Simulation summary

Crystal; Symmetry; Functional; Density of electronic states g(E) within roughly 0.4 eV on either side of the Fermi level [states/eV per atom]
RhNiAuIn; F4̄3m; vdW-DF3-opt1; 0.652